{"formula": "Co₃Pd₂", "sg": "I4/mmm", "case": "(110) facet, 5.5 Å film", "xc": "MACE-MPA-0 (machine-learned potential)", "γ_surf [J/m^2]": 1.84}
{"formula": "MnP-type iridium monosilicide", "sg": "Pnma", "case": "(001) facet, 6.3 Å film", "xc": "PBE", "γ_surf [J/m^2]": 2.07}
{"formula": "IrO2", "sg": "P42/mnm", "case": "(001) surface, 4.7 Å film", "xc": "PBEsol", "γ_surf [J/m^2]": 2.92}
{"formula": "RbLiS", "sg": "P4/nmm", "case": "(100) facet, 13.1 Å film", "xc": "PBEsol", "γ_surf [J/m^2]": 0.41}
{"formula": "wurtzite cadmium sulfide", "case": "(112̄0) facet, 10.5 Å film", "xc": "MACE-MPA-0 (machine-learned potential)", "γ_surf [J/m^2]": 0.29}
{"formula": "HfTiSi₄", "sg": "F222", "case": "(110) facet, 8.4 Å film", "xc": "PET-OMat-S (machine-learned potential)", "γ_surf [J/m^2]": 1.94}
{"formula": "orthorhombic molybdenum monoboride", "case": "(001) facet, 7.7 Å film", "xc": "PBEsol", "γ_surf [J/m^2]": 3.85}
{"formula": "sodium bismuth sulfide", "sg": "Fdd2", "case": "(100) facet, 9.9 Å film", "xc": "PET-MAD-S 1.6 (machine-learned potential)", "γ_surf [J/m^2]": 0.61}
{"formula": "magnesium oxide", "case": "(110) facet, 22.5 Å film", "xc": "PBE+D3(BJ)", "remark": "doubtful: it includes the strain energy of another functional's geometry", "γ_surf [J/m^2]": 2.67, "experiment": "MgO (Fm-3m): mean surface energy = 1.04 J/m² (total surface energy, extrapolated to 0 K, heat of solution)"}
{"formula": "aluminum antimonide", "case": "(110) facet, 17.6 Å film", "xc": "LDA", "remark": "doubtful: it includes the strain energy of another functional's geometry", "γ_surf [J/m^2]": 0.72}
{"formula": "InGa₂Al₂As₅", "sg": "Cm", "case": "(010) facet, 8.2 Å film", "xc": "PET-MAD-S 1.6 (machine-learned potential)", "γ_surf [J/m^2]": 0.71}
{"formula": "rutile germanium dioxide", "sg": "P4₂/mnm", "case": "(100) facet, 11.2 Å film", "xc": "rigid-ion Morse (force field)", "γ_surf [J/m^2]": 2.10}